Formula & Space group & Method & Result \\
\hline
GaSiSe & R-3m, rhombohedral & r2SCAN+rVV10 & electric field gradient (EFG) V_zz at selenium nuclei -13.0 ×10²¹ V/m²; Se quadrupolar asymmetry parameter η_Q 0.00 \\
EuIrGe2 & Cmcm, orthorhombic & r2SCAN meta-GGA & shear modulus of elasticity 31.1 GPa; Young's modulus 84.5 GPa; Poisson's ratio ν 0.36; density ρ 9.91 g/cm3; bulk modulus −V(∂P/∂V) 97.9 GPa; universal anisotropy factor A_U 0.47 \\
Ag2HgGeSe3S & Cm, monoclinic & HSE06 hybrid DFT & computed direct gap E_g^dir 0.83 eV; computed band gap with SOC 0.80 eV; computed lowest direct bandgap including spin-orbit interaction 0.80 eV \\
Ir2Cu & P-3m1 & r2SCAN meta-GGA & average imaginary part of the interband relative permittivity (800–2500 nm) 68 \\
Li2ThSnCl8 & P-1, triclinic & r2SCAN+rVV10 & ⟨V_Bader⟩(Li) 3.7 Å^3; ⟨V_Bader⟩(Th) 20.2 Å^3; ⟨V_Bader⟩(Sn) 22.5 Å^3; ⟨V_Bader⟩(Cl) 34.6 Å^3 \\
TlBa4SbO8 & Cmmm, orthorhombic & r2SCAN with spin–orbit coupling & electronic band gap at the r2SCAN+SOC level 2.50 eV \\
La5AgTe4 & Immm & r2SCAN+rVV10 & worst-axis ρ_0λ 71.5 ×10⁻¹⁶ Ω m² \\
CaCF & C2/m, monoclinic & r2SCAN shifted to the HSE06 gap & principal refractive index at 589 nm (45° from a) 1.67; refractive index n_b at 589 nm 1.68; n(589 nm) at 39° from c 1.88 \\
DyNi10Si2 & P4/nmm & r2SCAN meta-GGA & Drude plasma frequency 2.42 eV; root-mean-square Fermi velocity 1.88 ×10⁵ m/s; ρλ 18.0 ×10⁻¹⁶ Ω m²; min. plasma freq. 2.04 eV; maximum plasma energy ħω_p 2.60 eV; figure of merit ρλ along the optimal transport axis 16.5 ×10⁻¹⁶ Ω m² \\
TiCrGe & Pnma, orthorhombic & r2SCAN meta-GGA & magnetization M 0.00 μB/atom \\
Y8P3OS4 & R-3m, rhombohedral & r2SCAN meta-GGA & small-sphere absorption in water over the 400–700 nm range 27 μm²/μm³; small-sphere absorption in water over the 700–1350 nm range 16 μm²/μm³ \\
Fe2CoRh9 & P4/mmm, tetragonal & r2SCAN meta-GGA & Fe 3d electron count per atom (filled states) 6.4; centroid of the occupied Fe 3d PDOS (E_F = 0) -3.63 eV; Co 3d electron count per atom (filled states) 7.5; centroid of the occupied Co 3d PDOS (E_F = 0) -3.12 eV; Rh 4d electron count per atom (filled states) 8.2; centroid of the occupied Rh 4d PDOS (E_F = 0) -2.89 eV \\
Ca2Co3O8 & P6_3mc, hexagonal & r2SCAN+U & energy above the convex hull 134 meV atom⁻¹; density ρ 4.25 g/cm3 \\
CeTcPH & P4/nmm, tetragonal & r2SCAN meta-GGA & ħω_p (intraband, unscreened) 2.42 eV; minimum unscreened plasma energy over polarizations 1.59 eV; energy of the lowest plasmon mode 16.96 eV; solar-weighted absorptance of an optically thick sample 51 %; VLT (10 nm film) 32 %; width of the hyperbolic region 0.00 eV \\
ScPt & Cmcm, orthorhombic & r2SCAN meta-GGA & ħω_p (intraband, unscreened) 4.33 eV; minimum unscreened plasma energy over polarizations 2.69 eV; energy of the lowest plasmon mode 12.14 eV; localized surface plasmon resonance quality factor −ε_1/ε_2 at 633 nm 0.37; solar-weighted absorptance of an optically thick sample 40 %; VLT (10 nm film) 31 % \\
K2PbMnCl6 & C2/m, monoclinic & r2SCAN+U+rVV10 & effective hole mass parallel to b 1.6 m_e; m_h* along a 2.0 m_e; effective mass of holes along c* 9.6 m_e \\
Ag14InGa & Amm2, orthorhombic & r2SCAN meta-GGA & volume per atom 17.5 Å^3/atom \\
Pd(BF4)2 & C2/m, monoclinic & r2SCAN+rVV10 & energy above the convex hull 7 meV atom⁻¹; atomisation energy per atom 4.77 eV/atom; density ρ 3.67 g/cm3 \\
Sn6P2Se3S & C2/m, monoclinic & HSE06 hybrid DFT & computed band gap with SOC 0.00 eV \\
La6Co3Bi & P2_1/m, monoclinic & r2SCAN meta-GGA & magnetization M 0.00 μB/atom \\
BiN2F3 & P21/m & r2SCAN shifted to the HSE06 gap with spin–orbit coupling & zero-frequency electronic refractive index 1.61; ε_∞ 2.58; refractive index at 589 nm 1.63; zero-frequency electronic birefringence Δn(0) 0.147; optical anisotropy Δn (589 nm) 0.158; Abbe coefficient 38 \\
Hg2SIBr & C2/m & r2SCAN+rVV10 & energy above the convex hull 55 meV atom⁻¹; atomisation energy per atom 1.83 eV/atom; density ρ 6.84 g/cm3; heat of formation with spin-orbit effects included -0.336 eV/atom \\
SrCu5 & F-43m, cubic & r2SCAN meta-GGA & absorptive part of the interband relative permittivity at 0.5 eV 65; absorptive part of the interband relative permittivity at 0.75 eV 42; absorptive part of the interband relative permittivity at 1 eV 34; absorptive part of the interband relative permittivity at 1.25 eV 34; absorptive part of the interband relative permittivity at 1.5 eV 22; absorptive part of the interband relative permittivity at 2 eV 13 \\
Sc6P2SeS3 & C2/m, monoclinic & r2SCAN meta-GGA & d_NN(Sc–S) 2.56 Å; d_NN(Sc–P) 2.58 Å; d_NN(Sc–Se) 2.74 Å \\